First-principles data

compound  symmetry  system  functional  computed energy gap [eV]
CaCs2I4  I4/mmm, no. 139  (100) slab, 12.1 Å slab  HSE06  4.6